First-principles data

KRbCoF$_6$ (space group #216)
functional: DFT-HSE06
remark: doubtful: the run may have ended in a false, metastable or unconverged electronic or spin state
largest spin moment on one atom: 0.907 μB

Cs$_2$MnBr$_6$, (111) surface slab, ~12 Å thick, indexed on the ordered crystal's axes, outermost Cs replaced by Rb
functional: DFT-HSE06
largest spin moment on one atom: 3.481 μB

ScSbNi$_2$O$_6$ (space group #146), substitutional vanadium on the nickel site (site 2 of 2), site fraction 1/8
functional: DFT-PBEsol
remark: doubtful: two programs disagree under PBEsol
largest spin moment on one atom: 1.900 μB

ZnCdMnNbO6 (space group P1)
functional: TM
largest spin moment on one atom: 3.582 μB

CuZn$_2$WO$_6$ (space group #1)
functional: DFT-r2SCAN
largest spin moment on one atom: 0.669 μB

Ta3NbO10 (space group Cm), N substituting for O (site 8 of 8), 10% N
functional: DFT-r2SCAN
remark: doubtful
largest spin moment on one atom: 0.541 μB

VInF$_3$ (space group #12), (010) face, 8.0 Å thick film
functional: DFT-PBEsol
largest spin moment on one atom: 1.912 μB

Ag$_2$Cu$_3$F$_8$ (space group #12)
functional: HSE12s
largest spin moment on one atom: 0.884 μB

Mg3VO4 (space group Cmmm)
functional: DFT-PBEsol
largest spin moment on one atom: 2.121 μB

PbFCl-type CeOCl (space group P4/nmm)
functional: MS-PBEl
largest spin moment on one atom: 0.917 μB

V$_2$Sn$_3$S$_{10}$ (space group #12), two-dimensional (2D) nanosheet, layer number N = 1
functional: rVV10
largest spin moment on one atom: 0.949 μB

vacancy-ordered double perovskite cesium hexabromotellurate(IV) (space group #225), neutral cesium vacancy defect (Vac$_{\mathrm{Cs}}$), calculated in a cell of 36 atoms
functional: DFT-PBEsol
remark: doubtful: the cell's symmetry or starting geometry may have kept it from a lower structure
largest spin moment on one atom: 0.032 μB

nickel phosphorus triselenide (NiPSe$_3$) (space group #148)
functional: OFR2
remark: not the ground state
largest spin moment on one atom: 1.264 μB

Fr$_2$NaFeCl$_6$ (space group #225)
functional: optPBE-vdW
largest spin moment on one atom: 3.855 μB

Cd$_4$Al$_{15}$GeAs$_{16}$S$_4$ (space group #160)
functional: r2SCAN+D3(BJ)
remark: doubtful: the moment doesn't fit the electron count, so bands are partly filled on this k-mesh
largest spin moment on one atom: 0.121 μB

pyrite-type GeN$_2$, substitutional niobium on the germanium site (Nb$_{\mathrm{Ge}}$), site fraction 1/16
functional: DFT-r2SCAN
remark: doubtful
largest spin moment on one atom: 0.548 μB

GdCuO$_2$, (11$\bar{2}$0) surface slab, ≈7-Å-thick layer, indices in the ordered crystal's lattice basis
functional: HISS
largest spin moment on one atom: 6.909 μB

Fe$_2$S$_3$N (space group #6)
functional: DFT-HSE06
largest spin moment on one atom: 1.202 μB

dicalcium manganate (Ca$_2$MnO$_4$) (space group #64)
functional: DFT-PBEsol
remark: not the ground state
largest spin moment on one atom: 2.615 μB
expt.: Ca2MnO4 (K2NiF4 type): ordered moment 2 μB (for Mn, neutron diffraction)

Mg$_2$MoInO$_6$ (space group #146)
functional: DFT-PBEsol
largest spin moment on one atom: 0.548 μB

potassium hexafluoroosmate(V) (KOsF$_6$) (space group #166)
functional: DFT (LDA)
largest spin moment on one atom: 1.930 μB

TlCrOsO$_6$ (space group #149)
functional: PBEsol+SOC
largest spin moment on one atom: 1.884 μB
largest orbital moment on one atom, in size: 0.063 μB

MnBi$_2$S$_4$ (space group #12)
functional: MS1
remark: not the ground state
largest spin moment on one atom: 4.435 μB

LiDySe2 (space group R-3m)
functional: PBEsol+D3(BJ)+U
largest spin moment on one atom: 4.954 μB

RbRuCl$_6$ (space group #166)
functional: DFT-PBEsol
largest spin moment on one atom: 1.640 μB

Mg16C16GeN31 (space group R3m)
functional: TM
largest spin moment on one atom: 0.295 μB

calcite-type iron(III) borate
functional: DFT-PBEsol
largest spin moment on one atom: 3.804 μB
expt.: ordered moment 4.7 μB (for Fe, 77 K)

VPt$_3$S$_3$Se$_5$ (space group #8), two-dimensional (2D) nanosheet, 2-layer
functional: GAM
largest spin moment on one atom: 1.452 μB

LiMnCl3 (space group R-3)
functional: WC
largest spin moment on one atom: 4.355 μB

HfZrV$_2$Se$_8$ (space group #12), two-dimensional (2D) nanosheet, 2-layer
functional: HSE06+D3(BJ)
largest spin moment on one atom: 1.670 μB

CdCo$_2$F$_6$ (space group #162), (10$\bar{1}$0) face, 4.5 Å thick film
functional: HSEsol
largest spin moment on one atom: 2.614 μB

Sr$_2$MgRhO$_6$ (space group #87)
functional: vdW-DF-C09
remark: not the ground state; doubtful: the smearing may have much effect on the result
largest spin moment on one atom: 0.002 μB